Calculated properties

## CO2* -> CO* + O* on RhSi(011) with the MnP structure, Si-terminated, in the b < a < c setting
harmonic transition-state theory on RPBE//rev-vdW-DF2 results
log10 of the forward rate constant in s⁻¹ at 200 °C: 7.2
log10 of the forward rate constant in s⁻¹ at 300 °C: 8.3
log10 of the forward rate constant in s⁻¹ at 400 °C: 9.1
log10 of the reverse reaction rate per site in s⁻¹ at unit coverages and 300 °C: 11.0
log₁₀ of the surface reaction probability per collision from the gas phase at 300 °C: -7.4

## amorphous In-Ga-Zn oxide (In:Ga:Zn = 2:2:1), Zn atom (bonded to 4 O; to 5 O without the defect; 2.48 Å from the defect) at interstitial H (charge -1; as H on metal; nearest metals Ga at 1.6 Å, Ga at 2.4 Å, Zn at 2.5 Å, Zn at 3.0 Å and In at 3.5 Å)
HSE06 on r2SCAN geometries results
remark: such values missed their lab check; a learned potential made the glass; usually not the lowest form at this charge; includes a lasting rearrangement of the glass
QCC C_Q for Zn-67: -31.2 MHz

## bare monoclinic HfO2(-111), etch step SOCl2(g) → Cl (on 1 Hf) + SOCl (on 2 Hf and 1 O) (SOCl2 breaking its S-Cl bond), 1.31 nm² cell
r2SCAN+rVV10 results
remark: not checked against measurements
reaction energy with the separated reactants as the zero of energy: -2.93 eV

## gas-phase reaction Cd(OiPr)2 → Cd(OH)(OiPr) + propene
transition-state theory on r2SCAN-D4//PBE0-D3(BJ) results
remark: not checked against measurements
log10 of the HPL rate constant k∞ in s⁻¹ at 200 °C: -11.2
log10 of the HPL rate constant k∞ in s⁻¹ at 300 °C: -6.8
log10 of the HPL rate constant k∞ in s⁻¹ at 400 °C: -3.6

## 4H-SiC (P63mc) doped with phosphorus to 1.3×10²¹ cm⁻³ (2.78% of the carbon sites), periodic neutral impurity centers of 3m symmetry, hexagonal site with a first shell of 4 Si, pristine r2SCAN lattice vectors, non-SOC calculation
LAK on r2SCAN geometries results
remark: the same calculation in HSE06 missed its lab check; another form is close in energy, and other methods may prefer it
calculated carrier-induced bandgap shift at matched electron density (undoped host, uniform neutralising background): -0.034 eV
electron optical effective mass (undoped host, same electron concentration, jellium background): 0.454 m0
unscreened plasma energy ħω_p of the undoped host at the same electron density in jellium: 2.02 eV

## amorphous Al2O3 surface bearing 7.2 OH groups per nm², reaction O-H* + MoCl5 → O-MoCl4* + HCl at a full inhibitor layer of methanesulfonic acid (bound by MeSO3H + OH* → CH3SO3* + H2O; 3.6 per nm²), less one molecule per cell,, at a gas pressure of 10 Pa, in a 1.11 nm² simulation cell
transition-state theory on HSE06-D3(BJ)//r2SCAN+rVV10 results
remark: not checked against measurements; one patch of a glass that a learned potential made; the slab has a lower form; with estimated vibrations
E_a(from adsorbed state, 400 °C) in the Arrhenius rate law: 0.82 eV
log10[k(400 °C)/s⁻¹] for the adsorbed precursor state reacting: 7.1
log10 of the reactive sticking coefficient at 400 °C: -1.8

## amorphous indium gallium oxide with an atomic In:Ga ratio of 1:1, H atom (neighbours In at 1.78 Å (which has 4 O); nearest O at 2.69 and 2.78 Å) at an O vacancy holding two H (charge 0; as two H on metals; the missing O was bonded to 2 In and 1 Ga; nearest metals Ga at 1.9 Å, In at 2.1 Å, In at 2.2 Å, Ga at 3.6 Å and In at 3.7 Å)
DFT-r2SCAN results
remark: such values missed their lab check, which had only other elements; a learned potential made the glass
²H NMR quadrupolar coupling parameter C_Q: 0.050 MHz
asymmetry parameter of the nuclear quadrupole interaction: 0.04

## cubic yttrium(III) oxide, yttrium-site nickel, ground-state configuration in each charge state
DFT-HSE06 results
remark: not checked against measurements
(0/−1) acceptor level above the valence band: 1.37 eV
dε(0/-1)/dP, referenced to the VBM: 40 meV/GPa
pressure dependence of the (0/-1) level depth below E_C, d(E_C − E_T)/dP: -11 meV/GPa

## the aqueous cleavage of the Al-O bond of Al(OH)2(H2O)-OSi(OH)3 (a cluster model of a silicate of Al) by OH⁻, 3 further explicit waters, etchant at 1 mol/L
r2SCAN-D4/SMD//B3LYP-D4 results
remark: this method missed its lab check; includes the metal's uptake of water; the metal may hold too few waters; forms with a further bridge, which can be much lower, were left out
relative Gibbs energy of the pre-reactive complex (25 °C, separated reactants as zero): -79.9 kJ/mol
free energy of the product complex with respect to the isolated reactants at 25 °C: -64.5 kJ/mol

## layered hexagonal (held flat) GaN with La on 8.33% of the cation sites, clamped to the wurtzite phase's (0001) plane at 0% biaxial strain, one quasi-random Ga44La4N48 cell
DFT-r2SCAN results
remark: not checked against measurements
lattice constant a: 3.256 Å
lattice parameter c: 5.475 Å

## amorphous multicomponent oxide with In, Ga and Zn cations in a mole ratio of 4:2:3, O atom (bonded to 1 In and 3 Zn at 1.92 to 2.31 Å), melt-quench model no. 1, without defects
HSE06 on r2SCAN geometries results
remark: such values missed their lab check; a learned potential made the glass
¹⁷O quadrupole coupling constant (C_Q): -1.77 MHz

## gas-phase negative ion formation via e⁻ + SnH2Br2 → SnH2Br + Br⁻
ωB97M-V//ωB97X-D3(BJ) results
remark: not checked against measurements
thermochemical onset at 0 K: 0.01 eV

## hcp Hf (31-44) twin boundary
PBEsol with spin–orbit coupling + Landauer transport results
remark: the same calculation in r2SCAN missed its lab check
area-specific resistance: 2.29 fΩ m²
mean reflection coefficient for electrons: 54.8 %
conductance per area from the Landauer formula: 0.2387 ×10¹⁵ S/m²

## rhombohedral ZnInGaO4 (IGZO) [R3m], gallium-site calcium, optimal growth conditions for doping, Ca at -5.47 eV and Ga at -3.76 eV on a chemical-potential scale where the pure elements are 0
r2SCAN with HSE06 band edges results
remark: not checked against measurements
defect formation energy at the valence band maximum (q = +1): 2.90 eV
defect formation energy at the valence band maximum (q = -1): 3.19 eV
ΔH_f (E_F = E_VBM + E_g/2): 1.67 eV

## Si0.5Ge0.5(100)-(2×1) at 1 ML H coverage (one H on each dimer atom), gain peak (mostly the antisymmetric C-H stretch of CH3 bonded to N; the higher in wavenumber of 2 such) in the infrared difference spectrum (after less before, reacting groups only, field normal to the surface, 20 cm-1 line width) of the step Si-H* + Hf(NMe2)4 → Si-Hf(NMe2)3* + HNMe2, 1.2 nm² surface cell
r2SCAN+rVV10 results
remark: not checked against measurements; this method's intensities are noisy on Si and Ge, and weak ones by twofold or more; one random arrangement of the alloy; the product may have lower forms
integrated absorption intensity A gained per cell, as for one IR line of equal height: 4.7 km/mol

## nitrogen incorporated in place of oxygen in an amorphous Ga-Zn-O network (Ga-to-Zn ratio of 1 to 2), charge +1, as N bonded to an O, with O bonded to Zn at 1.94 Å, Zn at 1.97 Å, and N bonded to Ga at 1.90 Å, Ga at 1.92 Å
DFT-r2SCAN results
remark: a learned potential made the glass
oxygen–nitrogen bond length: 1.544 Å
highest harmonic LVM wavenumber of the defect in a rigid host: 767 1/cm
net Bader charge of that oxygen atom: -0.88 e
net Bader charge of that nitrogen atom: -0.92 e